DFT results

Cd5Hg2S7 (space group I-4m2, no. 119) by PBEsol → electron effective mass 0.07 mₑ
SrB6 (strontium hexaboride) (space group Pm-3m, no. 221), ε = -2.25% along [110], all other strain components zero by PBEsol → lowest optical phonon frequency at Γ (imaginary shown as negative) 157.5 cm⁻¹
Sn2ZnRh4Fe (space group P4/mmm, no. 123) by rVV10 (remark: not the ground state) → bulk modulus K 167 GPa
Zr2Nb2Ge3 (space group C2/m) by WC → DOS near EF (about ±0.2 eV) 0.438 states/eV per atom